Calculated properties

At the r²SCAN level, Cu (fcc) sigma-7 (321)[-111] symmetric tilt grain boundary with Si solute (solute swapped for a Cu atom 0.7 Å from the plane of the boundary, one per 0.96 nm² of boundary area) (remark: this method missed its lab check) shows a segregation energy from a substitutional site in bulk Cu (negative if bound) of -0.25 eV.